DFT results

TaNb₅Mo₆ (C2/m), substitutional Hf impurity at the Nb site (HfNb) (site 3 of 3), 1-in-10 replacement by vdW-DF-C09 (remark: doubtful: it includes the strain energy of another functional's geometry) -> substitution energy E_sub 0.26 eV
RbSn₂Cl₅ (I4/mcm) by r2SCANh -> computed largest eigenvalue gap in the neighborhood of the Fermi level 3.882 eV, computed energy separation between the highest filled and lowest empty states 3.882 eV